Computed values

[r²SCAN+rVV10] SrZn₅ (#191): net magnetic moment = 0.00 μB/atom